DFT results

According to HSE06 (relaxed in HSE06), one added water molecule (whole or as two hydroxyls) in amorphous In-Zn oxide (In:Zn = 1:5) (at a site beside a void where it rests at charge 0 as two hydroxyls, with O bonded to Zn at 1.97 Å, Zn at 2.07 Å, Zn at 2.10 Å, and O bonded to Zn at 1.94 Å, Zn at 2.01 Å, In at 2.21 Å) (remark: a learned potential made the glass; not checked against measurements, and a related check on crystals missed; one site in one model) has an energy as two hydroxyls less that as the whole molecule of -0.99 eV.
According to RPBE//r2SCAN+rVV10, the reaction HfCp2Me2 → Hf(C5H5)Me2* + C5H5* (HfCp2Me2 = bis(cyclopentadienyl)dimethylhafnium) on bare Ru(0001) surface (A = 1.01 nm² per cell) (remark: not checked against measurements) has a reaction energy (from the separated reactants to the adsorbed products) of -0.38 eV.
At the ωB97M-V//ωB97X-D3(BJ) level, the gas-phase dissociation AlH(NEtMe2) → Al(NEtMe2) + H (remark: not checked against measurements) shows a bond dissociation energy at 0 K of 3.22 eV.
At the RPBE//rev-vdW-DF2 level, the reaction C2H6* → C2H5* + H* on Mo/N-terminated β-Mo2N(001) shows an energy of the transition state relative to the gas-phase reactant of 1.17 eV.
At the PBE0-D3(BJ)/SMD//B3LYP-D4 with no outer waters level, the aqueous conversion of [Cu(C3H6NO2)(H2O)4]⁺ (octahedral, doublet, ligand bound by 1 amine N and 1 carboxyl O) to [Cu(C3H6NO2)(H2O)3]⁺ (square pyramidal, doublet, ligand bound by 1 amine N and 1 carboxyl O) (balanced by liquid water; ligand, in any protonation state: L-alaninate) (remark: not checked against measurements) shows a standard Gibbs energy change at 25 °C of -2.1 kJ/mol.
According to ωB97X-D3(BJ), gaseous Fe(CO)3(SMe2)⁻ (doublet, anion of: tricarbonyl(dimethyl sulfide)iron) has a largest C-Fe-S angle of 116 degrees.
At the RPBE level, an unsaturated bond on a C atom bonded to three Si atoms, close to the interface of SiO2 on the polar faces of 4H-SiC, model 4 (0.8 Å into the 4H-SiC from interface 2, the C face, (000-1), of 4H-SiC against SiO2, total charge 0, reaction: C• + H2 → C-H + H) (remark: one path at one site in one model; the same calculation in HSE06 missed its lab check) shows a forward barrier of 0.38 eV, a reverse barrier of 0.20 eV and a reaction energy (final less initial state) of 0.18 eV.
At the r2SCAN+rVV10 level, a free-standing (111) film of 2 cation layers cut from polar orthorhombic (Pca21) Hf0.5Zr0.5O2 (polar axis c, Hf and Zr in alternate planes, with 1 × (OH⁻ added on the positive face and H⁺ added on the negative face) per 45 Å² cell) (remark: not checked against measurements) shows a spacing between cation layers 1 and 2 (counted from the polarization's positive face) of 2.956 Å.
According to HSE06 (partly with r2SCAN force constants) + T-matrix and Boltzmann transport, an interstitial boron atom in wurtzite AlN (defect charge +1, conc. 1E20 cm-3, w/o free-carrier scattering, directional avg.) (remark: the same calculation in r2SCAN missed its lab check on dopants that give free carriers; the defect's scattering is probably a little low) has a lattice thermal conductivity at 300 K (with only the defect's force-constant change, as if it had no mass) of 172 W/(m K).
At the RPBE level, a regular Si-O bond near the interface of SiO2 on the polar faces of GaN (1.3 Å into the amorphous SiO2 from interface 1, the Ga face, (0001), of GaN against SiO2, total charge 0, reaction: Si-O + H2O → Si-OH + H-O) (remark: one path at one site in one model; an end point may not be fully relaxed; the products have a lower arrangement; not checked against measurements) shows an energy of the final state relative to the neutral site alone and H2O in the gas of -0.49 eV.
According to r2SCAN+rVV10, pyridine adsorbed on bare Ta(110) (coverage 0.81 per nm², intact) (remark: this method missed its lab check) has an adsorption energy (negative if bound) of -4.03 eV.
According to transition-state theory on optB88-vdW//r2SCAN+rVV10, tricarbonyl(trimethylenemethane)ruthenium adsorbed on a full inhibitor layer of butylamine (bound by BuNH2 → C4H10N* + ½ H2; 5.6 per nm²), less one molecule per cell, on bare TiN(100) slab (cell footprint 1.78 nm², gas pressure set to 10 Pa) (remark: not checked against measurements; its electronic state is in doubt; with estimated vibrations) has a log10 of the equilibrium fractional coverage by the intact molecule, ignoring reactions (250 °C) of -5.6.
At the HISS level, lithium at the hafnium position in baddeleyite-type HfO2 (total magnetic moment 1 μB for q = -2 and 0 μB for q = -3) (remark: one charge is never the lowest (negative U); such values missed their lab check) shows a relaxation energy (charge -2, from the geometry of charge -3) of 1.56 eV, a Huang Rhys factor (charge -2, from the geometry of charge -3) of 42, an effective phonon energy (charge -2, along the -2/-3 configuration coordinate) of 33 meV, a relaxation energy (charge -3, from the geometry of charge -2) of 1.65 eV, a Huang Rhys factor (charge -3, from the geometry of charge -2) of 40 and an effective phonon energy (charge -3, along the -2/-3 configuration coordinate) of 37 meV.
According to rev-vdW-DF2, the transition state of nitrogen in-diffusion at the (111) surface of platinum (N coverage 2.1 atoms/nm², between the most stable surface site and the most stable subsurface site up to 2.15 Å deep) has a largest displacement of a host atom of 0.36 Å and a strain energy of the host lattice of 1.09 eV.
According to transition-state theory on r2SCAN-D4//PBE0-D3(BJ), the gas-phase reaction TiCp2(NMe2)2 → TiCp2H(NMe2) + MeN=CH2 (remark: not checked against measurements) has a log10 of the high-pressure rate constant in s⁻¹ (200 °C) of -8.2, a log10 of the high-pressure rate constant in s⁻¹ (300 °C) of -4.6 and a log10 of the high-pressure rate constant in s⁻¹ (400 °C) of -2.0.
At the r2SCAN+rVV10 level, a metal-ferroelectric-metal stack of (001)-oriented P4mm PbTiO3 and Pt(001) electrodes at zero bias (9 cation planes thick, ending in TiO2, fcc Pt strained to fit the film, abrupt single-domain model, at the interface that the polarization points away from) (remark: not checked against measurements) shows a distance from the film's outermost cations to the electrode's first plane of 2.30 Å, a buckling of the electrode's first plane of 0.00 Å, a Bader charge of the nearer half of the electrode of 1.25 e/nm², a mean Bader charge of the film's outermost O of -1.10 e and a greatest height of the film's O beyond its outermost cations of 0.22 Å.